DFT results

Crystal & Space group & System & Method & Remark & Result & lab value \\
\hline
Ca3 Pt4 Y1 & I4/mmm & neutral V_Ca defect (8-fold site), calculated in a cell of 32 atoms & DFT-r2SCAN & - & mean outward relaxation of the nearest neighbours around the defect -0.263 Å; largest atomic shift in the host crystal 0.264 Å & - \\
PdAg3 & P63/mmc & (0001) surface, 11.6 Å film & HISS & - & computed band-gap energy 0.0 eV & - \\
ZrTiSnS6 & P3m1 & Ga substituting for Ti, 1 in 4 & rVV10 & - & substitution energy E_sub 3.3 eV & - \\
Ba2 Ca1 O6 Ru1 & Fm-3m & - & r²SCAN+D3(BJ) & not the ground state & magnetic moment per atom 0.2 Bohr magnetons per atom & - \\
Ag7 Cu2 & C2/m & neutral V_Ag defect (site 2 of 4), Cu-rich limit, 36-atom supercell & DFT-PBEsol & - & formation energy 1.1 eV & - \\
Si2 V1 Zr2 (100) & P4/mbm & thickness t = 9.9 Å & MACE-MPA-0 (machine-learned potential) & - & surface energy σ 2.4 J/m2 & - \\
Sc2VAlO6 & R3 & N substituting for O (site 2 of 2), 4.17% N & r²SCAN0 & doubtful: the cell isn't fully relaxed & computed largest energy gap near the Fermi level 4.354 eV; computed electronic gap between occupied and empty levels 4.354 eV; total spin magnetic moment of the cell 7 μ_B; maximum atom-resolved spin moment 1.635 μ_B & - \\
Pd6 Sb1 Sc1 & P4/mmm & neutral V_Sc defect, calculated in a cell of 32 atoms & DFT-r2SCAN & - & electronic density of states near the Fermi level (within about 0.4 eV) 0.487 states/eV per atom & - \\
chalcopyrite AgAlS2 & I-42d & W_Ag defect, 1 in every 8 substituted & DFT-HSE06 & - & lattice parameter a 5.720 Å; unit cell dimension c 10.42 Å; doped-site bond distance d_avg, averaged over the 4 nearest neighbours 2.522 Å; relative change in volume per atom -0.467 % & - \\
Ca1 S1 Se1 Y1 (11-20) & R3m & thickness t = 9.9 Å & HISS & doubtful: it includes the strain energy of another functional's geometry & surface energy σ 1.0 J/m2 & - \\
Pb4S3Te & Cm & neutral H interstitial, 32-atom cell, from the pure elements & rVV10 & - & formation energy 0.8 eV & - \\
As1 Nb6 P7 Ta2 & Pm & neutral Nb_i defect, 32-site supercell, all Δμ = 0 relative to the elemental phases & DFT-r2SCAN & - & formation energy 5.9 eV & - \\
MgPt4Ni2Pd2 & Imm2 & - & vdW-DF2 & doubtful & E_f -0.2 eV per atom & - \\
Au8 Pd1 & I4/mmm & - & DFT-r2SCAN & - & E_f 0.0 eV per atom & - \\
Bi2 Te3 & R3m & isolated sheet, 1-layer-thick film & r²SCAN+D4 & - & valence band maximum below the vacuum level 5.6 eV & Bi2 Te3 (R-3m): ionisation energy 5.3 eV (photoemission threshold) \\
Al1 Ga2 S3 & Cm & - & r²SCAN+D3(BJ) & - & mass density 3.341 g cm⁻³; average distance from each atom to its closest neighbor 2.311 Å; lattice parameter a 16.05 Å; cell length b 3.570 Å; unit cell dimension c 9.381 Å; conventional-cell β 103.9 deg & - \\